a mean-field microkinetic model on rev-vdW-DF2 (worse than guessing on published processes) gives the thermal Ir ALD recipe on Ir(100) with Ir(HFAC)(CO)₂ dosed first and H₂O second (doses: 10 Pa for 2 s then 100 Pa for 10 s, with 5 s purges, hfac: hexafluoroacetylacetonate) (remark: this model missed its lab check; the model has no sink for the precursor's carbon, so any that stays limits growth; no growth of Ir, with solid C favoured; that may be false, as this functional puts deposition too far uphill) a net GPC (Ir, 100 °C) of 0.018 atoms/nm².